Mg₃In₂Se₆ (magnesium indium selenide) (space group R3), neutral vacancy on the Mg sublattice (V_Mg), Mg-rich by r²SCAN+rVV10 => formation energy E_f 4.21 eV